Computed values

Q: What does ωB97M-V//r2SCAN+rVV10 give for the reaction O-H* + Co(iPr-amd)2 → O-Co(iPr-amd)* + HiPr-amd (first ligand exchange; iPr-amd = N,N'-diisopropylacetamidinato) on α-cristobalite SiO2(101) with 4.9 single silanols per nm² (1.63 nm² cell) (remark: r2SCAN+rVV10 missed its lab check on barriers; a spin crossing wasn't calculated)?
A: The ΔE_TS with reactants at infinite separation as reference is -1.12 eV, the E_b,rev referenced to the adsorbed products is 0.94 eV and the overall energy barrier including desorption (largest rise from any state to a later one) is 1.45 eV.